Computed values

crystal; system; theory; result
gas-phase protonolysis TS for MoO2I2 + N2H4 → MoO2(NH2NH)I + HI; singlet path, step 2 of 2; ωB97X-D3(BJ); "hydrogen–iodine distance for the bond that the reaction forms 1.78 Å; MBO(H–I) for the bond formed during the reaction 0.74"
vapor-phase HI addition to MoO2Cl2 producing MoO(OH)Cl2I; -; ωB97X-D3(BJ); "r(H···I) in the product (cleaved bond) 2.90 Å; residual H···I Mayer bond order in the product after cleavage of that bond 0.00; r_Mo–I (new bond, product geometry) 2.69 Å; MBO(Mo–I) for the new bond in the product 1.04; r_H–O (new bond, product geometry) 0.97 Å; MBO(H–O) for the new bond in the product 0.93"
activated complex in the gas-phase protolytic reaction TiI4 + (CH3)2NNH2 → Ti(CH3N(CH3)NH)I3 + HI; singlet path; ωB97X-D3(BJ); "interatomic distance R(H-I) of the incipient bond 2.13 Å; Mayer bond order (MBO) of the H–I bond being formed 0.49"
pre-reaction complex of the gas-phase protolysis CuI + HCOOH → Cu(HCOO) + HI; singlet; ωB97X-D3(BJ); "hydrogen–iodine distance for the bond that the reaction forms 2.88 Å; MBO(H–I) for the bond formed during the reaction 0.12"
the transition state of the gas-phase silylation SiH2I2 + SiH4 → SiH3SiH2I + HI; singlet path; ωB97X-D3(BJ); "interatomic distance R(H-I) of the incipient bond 2.12 Å; Mayer bond order (MBO) of the H–I bond being formed 0.26"
pre-reaction complex of the gas-phase reaction HfI4 + C6H5OH → Hf(OC6H5)I3 + HI; "singlet; second reactant: a molecular model of a phenolic hydroxyl; surface modeled: an oxidised carbon mask, or a resist"; ωB97X-D3(BJ); "hydrogen–iodine distance for the bond that the reaction forms 2.67 Å; MBO(H–I) for the bond formed during the reaction 0.05"
the transition state of the gas-phase silylation TiI4 + SiH2Cl2 → Ti(SiHCl2)I3 + HI; singlet path; ωB97X-D3(BJ); "interatomic distance R(H-I) of the incipient bond 1.65 Å; Mayer bond order (MBO) of the H–I bond being formed 0.77"